Simulation summary

Within r2SCAN, an In atom (bonded to 5 O; 3.14 Å from the defect) at an O vacancy holding one H (charge -1; as H on metal; the missing O was bonded to 1 In, 1 Ga and 1 Zn; nearest metals In at 1.7 Å, Zn at 1.8 Å, Ga at 2.3 Å, In at 3.7 Å and In at 4.2 Å) in underdense amorphous InGaZnO4 of density 4.75 g/cm³ (remark: not checked against measurements; a learned potential made the glass; metals trap two of the electrons, and in HSE06 such forms are almost never as stable as charge +1; without the cell's charged background, about 0.2 eV higher per unit of positive charge; with the core hole its sign may differ) is found to have an initial-state In 1s binding-energy shift (relative to its element's mean in the defect-free film) of -0.47 eV and an initial-state In 1s binding-energy shift (relative to the same atom without the defect) of 0.36 eV.